Computed values

CaHf2N3 (space group C2/m) | r2SCAN | γ (most stable face and termination): 1.28 J/m2 | work function of the most stable termination of the lowest-energy surface: 1.68 eV
BiCuO$_{2}$ (space group #11) | HSE06 | calculated lowest direct bandgap: 2.46 eV | crystal density: 7.50 g cm⁻³ | decomposition energy ΔE$_{d}$ (compound minus competing phases): 29 meV per atom